Simulation summary

* Mn2Pt5Sn [Pbam]: r2SCAN meta-GGA states at the Fermi level per eV per atom of its element (Mn 3d) 0.080, states at the Fermi level per eV per atom of its element (Pt 5d) 0.12, states at the Fermi level per eV per atom of its element (Sn 5s) 0.027, states at the Fermi level per eV per atom of its element (Sn 5p) 0.18